1. stannite Cu2HgSiTe4: PBEsol volume per atom 27 Å3/atom
2. BaSrAl7Ge in P4mm, +3% biaxial strain in the (001) plane: PET-OMat-S (machine-learned potential) volume per atom 24 Å3/atom